Simulation summary

When a surface Ru atom (bonded to 9 Ru, and to 2 Si of the adsorbate; 0.1 Å above the adsorbate-free surface's top heavy atom) beside reacted Si2Cl6 (split into ClSi (on Ru), 3 × Cl (on Ru) and Cl2Si (on Ru)) on adsorbate-free Ru (0001) facet (coverage 0.99 per nm²) is calculated with PBEsol ΔSCF on r²SCAN+rVV10 geometries (remark: its lab check passed, but had no case like this; other products may be lower), the Ru 3d5/2 binding energy (referenced to the Fermi level, calibrated to one measured line) is 279.68 eV and the Ru 3d5/2 chemical shift referenced to the substrate's own Ru 3d5/2 line is -0.31 eV.